Simulation summary

[r2SCAN meta-GGA] MnSr2As2 [Cmc2_1]: ΔE_f = -1.16 eV/atom
[r2SCAN meta-GGA] Zn5Y4Ca [P4/mmm]: ΔE_f = -0.36 eV/atom
[r2SCAN meta-GGA] GeSi31O64 [C2]: ΔE_f = -2.97 eV/atom
[r²SCAN+rVV10] SnCaO2 [Pmmn]: ΔE_f = -2.23 eV/atom
[r²SCAN+rVV10] TiNaKO3 [C2/c]: ΔE_f = -2.71 eV/atom
[rev-vdW-DF2] In2YSe4 [R-3m]: ΔE_f = -0.92 eV/atom
[r2SCAN meta-GGA] ThTl3 [Pm-3m]: ΔE_f = -0.23 eV/atom
[r2SCAN meta-GGA] Eu2SiS4 [P21/m]: ΔE_f = -1.77 eV/atom